Task: estimate the rev-vdW-DF2 result for the band of the bend of OH bonded to three Zn (the higher in wavenumber of 2 such; 9 modes per cell) on hydroxylated w-ZnO(0001) with a bridging OH density of 5.6 nm⁻² (computational cell 1.1 nm² in area) (remark: not checked against measurements; the slab has an unscreened polarization field).
Answer: IIR per cell (E ⊥ surface) 5.3 km/mol

Q: What does r²SCAN+rVV10 give for one titanium atom on an unsupported, defect-free monolayer of GaSe (in its adsorbed configuration) (remark: this method missed its lab check)?
A: The d⊥ from the sheet mid-plane is 4.25 Å.

Q: What does RPBE//rev-vdW-DF2 give for HCO* → CO* + H* on Ir(111) (remark: not checked against measurements)?
A: The reaction energy E_rxn, non-interacting separate adsorbates is -1.24 eV.

Task: estimate the RPBE ΔSCF on r²SCAN+rVV10 geometries result for a C atom (bonded to 3 H and N; C-N 1.45 Å; one of 2 alike) of intact adsorbed SiMe2(NMe2)2 on 0.25 ML O(hcp)/Ru(0001)-(2×2) (adsorbate coverage of 0.99 per nm²) (remark: not checked against measurements; the hole is probably overscreened in this small cell).
Answer: work-function-corrected C 1s BE shift (adsorbate-free surface Φ added) relative to C bonded to 3 H and N in gas-phase Me2Si(NMe2)2 -0.24 eV

Task: estimate the r²SCAN+rVV10 result for the band of the Sb-H stretch of SbH2 bonded to Si (2 modes per cell) at the reacting site after the step SbH3(g) → SbH2* + H* (at two bonded surface atoms (bare Si and bare Si)) on otherwise H-passivated (110) surface of Si (computational cell 1.3 nm² in area) (remark: the product may have lower forms).
Answer: harmonic wavenumber of the lowest mode in the band 1919 cm⁻¹, highest harmonic frequency in the band 1936 cm⁻¹, vibrational wavenumber (harmonic, probing field normal to the surface) 1921 cm⁻¹ and harmonic vibrational frequency (E ∥ surface) 1926 cm⁻¹

Task: estimate the r²SCAN+rVV10 on rev-vdW-DF2 geometries result for one Mg atom on a free-standing pristine NbS2 monolayer with the trigonal prismatic 1H structure (remark: not checked against measurements; noisy, as this method makes the sheet falsely magnetic).
Answer: energy barrier for passing through the monolayer from the landing site 4.41 eV

Q: What does DD-RSH-CAM give for palladium substituting for magnesium in magnesium oxide (remark: less sure for a partly filled d or f shell; the host's gap may be too wide)?
A: The (2-/1-) CTL above the VBM is 7.50 eV and the (2-/1-) CTL below the CBM is 1.02 eV.

Task: estimate the ωB97M-V//ωB97X-D3(BJ) result for the gas-phase ion-pair formation e⁻ + Si(iPr)Cl2 → SiCl2⁻ + iPr⁺ + e⁻ (remark: not checked against measurements).
Answer: thermodynamic energy threshold E_thr at 0 K 7.78 eV

Q: What does DD-r²SCAN give for a hydrogen–oxygen defect pair (H_{i}–O_{i}) in hexagonal lanthanum oxide [P-3m1, #164] (global-minimum configuration found for each charge state) (remark: the same atoms are lower as another defect; the pair may not be bound; not checked against measurements)?
A: The relaxation volume at charge +2, Fermi level at the top of the valence band is 22.9 Å3 and the relaxation volume (charge state +2, electron reservoir at the CBM) is 23.9 Å3.

Task: estimate the PBEsol at r²SCAN's lattice result for a carbon–zinc defect pair (C_{Al}–Zn_{Al}) in corundum (alumina) (charge 0, C1 symmetry, local vibrational mode: the 2nd highest of 3) (remark: its lab check passed, but had no case like this).
Answer: harmonic frequency 1347 cm⁻¹

Q: What does HSE06 (partly with r²SCAN force constants) + T-matrix and Boltzmann transport give for gold substituting for gallium in gallium arsenide (q = -2, n_def = 1 × 10²⁰ cm⁻³, no scattering by free carriers) (remark: the same calculation in r2SCAN missed its lab check on dopants that give free carriers; from a small supercell, whose images affect the defect strongly)?
A: The LTC at 300 K with the defect modelled solely by its mass difference ΔM is 27.3 W/m·K.

Q: What does ωB97X-D3(BJ) give for the gas-phase ligand-exchange TS for NbF5 + AlH3 → NbHF4 + AlH2F (step 2 of 2 on the singlet surface)?
A: The niobium–fluorine distance for the bond that the reaction cleaves is 2.18 Å, the Nb-F MBO (bond broken on reaction) is 0.31, the aluminum–hydrogen distance for the bond that the reaction cleaves is 2.01 Å, the Al-H MBO (bond broken on reaction) is 0.18, the Nb–H separation for the bond created by the reaction is 1.80 Å and the Nb–H Mayer BO (bond made in the reaction) is 0.78.

Q: What does PBE0-D3(BJ)//ωB97X-D3(BJ) give for the TiCl3(CO)⁺ + Cl + 2e⁻ channel in electron ionization of gaseous TiCl4(CO) (remark: not checked against measurements)?
A: The thermodynamic energy threshold E_thr at 0 K is 11.41 eV.

Q: What does r²SCAN give for an O atom (bonded to 2 In and 2 Zn; 2.70 Å from the defect) at interstitial H (charge -1; as H on metal; nearest metals Zn at 1.7 Å, In at 2.0 Å, In at 3.0 Å, Zn at 3.1 Å and In at 3.5 Å) in amorphous 5:1:3 indium-gallium-zinc oxide (remark: such values missed their lab check; a learned potential made the glass; usually not the lowest form at this charge)?
A: The ¹⁷O NMR quadrupolar coupling parameter C_Q is 3.60 MHz and the η (EFG) is 0.36.

Task: estimate the DD-r²SCAN result for a boron–phosphorus defect pair (B_{Si}–P_{Si}) in 4H-silicon carbide (global-minimum configuration found for each charge state) (remark: not checked against measurements).
Answer: lowest principal value of the force dipole tensor at defect charge q = 0 (positive when it dilates the crystal) -13.5 eV, P2 (q = 0), elastic dipole tensor eigenvalue with P1 ≤ P2 ≤ P3 (positive for expansion) -13.1 eV and maximum eigenvalue of the elastic dipole tensor Pij for q = 0 (positive = expansive) -12.3 eV

Task: estimate the transition-state theory on r²SCAN+rVV10 result for MoCl5 adsorbed on a full inhibitor layer of butanethiol (bound by BuSH → C4H9S* + ½ H2; 5.9 per nm²) on bare Mo(110) slab (1.54 nm² surface unit cell, gas-phase pressure of 10 Pa) (remark: not checked against measurements; each molecule is taken to wait as the bound ion; it binds more strongly between the inhibitors; the adsorbed precursor is ionized, so this holds only at about one per cell; with estimated vibrations).
Answer: log10(equilibrium coverage) of the molecularly adsorbed species at 400 °C, as a fraction of sites and with reactions neglected -0.8

Q: What does r²SCAN give for a Zn atom (bonded to 4 O; 3.73 Å from the defect) at an O vacancy holding two H (charge 0; as two H on metals; the missing O was bonded to 3 In; nearest metals In at 2.0 Å, In at 2.4 Å, In at 2.5 Å, In at 2.6 Å and In at 3.1 Å) in amorphous In-Ga-Zn oxide (In:Ga:Zn = 5:1:6) (remark: such values missed their lab check; a learned potential made the glass; includes a lasting rearrangement of the glass)?
A: The electric quadrupole interaction constant C_Q(⁶⁷Zn) is 16.0 MHz and the η (EFG) is 0.73.

Task: estimate the ωB97M-V//ωB97X-D3(BJ) result for the Mo(CO)5 + CO dissociation channel of the isolated Mo(CO)6 molecule (remark: not checked against measurements).
Answer: BDE at 0 K 1.57 eV

Task: estimate the PBE0-D3(BJ)//ωB97X-D3(BJ) result for the gas-phase dissociation GaMe2(tBu) → GaMe2 + tBu (remark: not checked against measurements).
Answer: BDE at 0 K 2.55 eV

Task: estimate the ωB97M-V//ωB97X-D3(BJ) result for gaseous SiH4 (name: silane) (remark: not checked against measurements).
Answer: adiabatic ionization potential with rearrangement of the cation 10.89 eV

Task: estimate the r²SCAN result for ZrAu3 [Pmmn, #59] (cell chosen so that a < b) (remark: not checked against measurements).
Answer: aa component of the squared intraband plasma frequency, (ħω_p,aa)² 16.6 eV², ħ²ω_p² (Drude, E ∥ b) 29.2 eV² and c-axis Drude plasma energy squared 13.3 eV²

Task: estimate the harmonic transition-state theory on r²SCAN+rVV10//rev-vdW-DF2 result for the reaction Ni(CH3NC(CH3)NCH2)(Me-amd)* → Ni(Me-amd)* + CH3NC(CH3)NCH2* on Ni-terminated δ-Ni2Si(100) (axes b < a < c) (Me-amd: N,N'-dimethylacetamidinate) (remark: the same calculation in rev-vdW-DF2 missed its lab check on barriers).
Answer: lg(k_fwd/s⁻¹) at 200 °C 8.7, lg(k_fwd/s⁻¹) at 300 °C 9.5, lg(k_fwd/s⁻¹) at 400 °C 10.1 and 300 °C reverse rate constant per site at unit coverages, log10(k/s⁻¹) 6.6

Task: estimate the r²SCAN-D4/SMD//B3LYP-D4 result for aqueous Si-O scission with OH⁻ as the etching species (Si(OH)2F-OSi(OH)3 cluster for SiO2) (no further explicit waters, etchant at 1 mol/L, associative path) (remark: this method missed its lab check; with so few waters the separated reactants lie too high, so the etchant seems too reactive).
Answer: G(reactant complex) − G(separated reactants) at 25 °C -87.3 kJ/mol, Gibbs free energy of the first transition state (Si-O bond formation and H transfer) relative to the separated reactants at 25 °C -54.1 kJ/mol, free energy of the adduct intermediate relative to the isolated reactants at 25 °C -88.7 kJ/mol, Gibbs free energy of TS2 (Si–O bond cleavage) relative to the separated reactants at 25 °C -52.2 kJ/mol and Gibbs free energy of the product complex relative to the separated reactants at 25 °C -71.9 kJ/mol

Task: estimate the HSE06 on r²SCAN geometries result for an O atom (bonded to 4 In; 3.39 Å from the defect) at an O vacancy (charge +2; the missing O was bonded to 2 In and 1 Zn; nearest metals In at 2.6 Å, In at 2.6 Å, Zn at 2.9 Å, Ga at 3.1 Å and In at 3.5 Å) in amorphous 3:1:1 indium-gallium-zinc oxide (remark: such values missed their lab check; a learned potential made the glass; includes a lasting rearrangement of the glass).
Answer: ¹⁷O NMR quadrupolar coupling parameter C_Q 1.73 MHz

Q: What does spin-polarized r²SCAN+rVV10 on geometries relaxed without spin give for a short-circuited metal-ferroelectric-metal capacitor of P4mm BaTiO3(001) with RuO2-terminated SrRuO3(001) as the metal (17 cation planes thick, ending in BaO, cubic perovskite SrRuO3 strained to fit the film, abrupt single-domain model, with Ca in place of all the outermost cations at its top interface, polarized toward the top interface) (remark: the same calculation in HSE06 missed its lab check; sensitive to spin)?
A: The φBn at the interface where P points from the electrode into the film is 0.96 eV, the Schottky barrier for electrons ΦBn (P toward the contact) is 0.18 eV, the Φp (P pointing away from the interface) is 1.25 eV and the hole barrier height for polarization directed toward the interface is 2.02 eV.

Q: What does r²SCAN-D4//ωB97X-D3(BJ) give for the gas-phase abstraction pathway from SnCl4 + CH3 to SnCl3 + CH3Cl?
A: The enthalpy change from reactants to products at 298 K is 0.0 kJ/mol.

Q: What does HSE give for interstitial H near the interface of pseudomorphic Al0.25Ga0.75N on GaN(0001) (2.7 Å into the GaN from interface 1, the Ga face, (0001), of GaN against Al0.25Ga0.75N, bonded to 1 Ga + 1 N at charge +1, bonded to 3 Ga at charge -1) (remark: one site in one model)?
A: The net spin moment of the cell at charge -1 is 0.00 Bohr magnetons, the shortest interatomic distance from the H atom to a bonded neighbour, Ga, charge state -1 is 1.833 Å and the Q(H) from IAO analysis, charge state -1 is -0.25 e.

Q: What does PBEsol ΔSCF on r²SCAN+rVV10 geometries give for an Al atom (in CH3Al; bonded to C, and to 3 Co of the surface) of reacted AlMe2Cl (split into CH3Al (on Co), CH3 (on Co) and Cl (on Co)) on Co(0001) (clean surface) (adsorbate coverage of 1.19 per nm²) (remark: not checked against measurements; other products may be lower)?
A: The Al 2p3/2 binding energy shift relative to Al bonded to 2 C and Cl in gas-phase AlMe2Cl, with the work function of the adsorbate-free surface added is -2.73 eV.

Q: What does HSE give for an O atom (bonded to 3 Al at 1.77 to 2.09 Å; 0.4 Å into the amorphous Al2O3 from the interface) in a stack of amorphous Al2O3 on an amorphous In3GaZn2O8 substrate (remark: one small model of the interface)?
A: The IAO partial charge on O in the ground state is -0.89 e.

Task: estimate the r²SCAN result for a Ga atom (bonded to 4 O; 2.65 Å from the defect) at interstitial H (charge -1; as H on metal; nearest metals In at 1.8 Å, Ga at 2.6 Å, Zn at 2.7 Å, Zn at 2.7 Å and In at 2.7 Å) in amorphous 2:1:1 indium-gallium-zinc oxide (remark: not checked against measurements; a learned potential made the glass; usually not the lowest form at this charge; includes a lasting rearrangement of the glass; without the cell's charged background, about 0.2 eV higher per unit of positive charge; with the core hole its sign may differ).
Answer: initial-state Ga 1s core-level shift (CLS) from the mean Ga binding energy in the defect-free film -0.45 eV and initial-state Ga 1s core-level binding energy shift relative to the same atom in the defect-free structure -0.26 eV

Task: estimate the RPBE//rev-vdW-DF2 result for the elementary step *Si3H8 + *F → *SiH3SiH2SiH2 + *HF on the Si-terminated (011) surface of IrSi (b < a < c setting) (remark: not checked against measurements; an adsorbate has partly split).
Answer: reaction energy E_rxn, non-interacting separate adsorbates -0.29 eV

Task: estimate the r²SCAN result for the Σ27 (552)[1-10] symmetric tilt grain boundary in CsCl-type IrAl (remark: not checked against measurements; a lower structure may exist; may depend on the cell's size).
Answer: separation energy 3.23 J/m^2